First-principles data

Compound, System, Theory, Remark, Result
β2(2×4) GaAs (001) slab with an otherwise bare surface, "reaction C(CH3)3* → H* + CH2C(CH3)2(g) (β-hydride elimination; the group's β H atom goes to the Ga atom that bore the alkyl) at a threefold atom at the trench's edge and the dimer atom that it bears (Ga-C(CH3)3 and bare As), 2.55 nm² surface cell", rev-vdW-DF2//r²SCAN+rVV10, not checked against measurements, "Ea 1.19 eV; ΔE‡_rev (adsorbed products) 0.32 eV; energetic span of the reaction path, desorption included (largest rise from any state to a later one) 1.24 eV"
low-cristobalite SiO2(101) with 4.9 NH2 per square nanometre, "etch step (*O)3Si(OH) + H2O(g) + H2O(g) → (*O)2Si(OH)2 + *OH + H2O(g) (H2O breaking the Si-O back bond, with a second H2O as the proton's relay), 1.63 nm² surface cell", HSE06-D3(BJ)//r²SCAN+rVV10 with a ωB97M-V cluster correction, "r2SCAN+rVV10 missed its lab check on barriers; a lower path may exist; the surface is metastable, as it has a lower form", forward barrier from the adsorbed state 1.84 eV; transition-state energy minus the sum of the isolated reactant energies 0.73 eV; ΔE‡_rev (adsorbed products → TS) 0.55 eV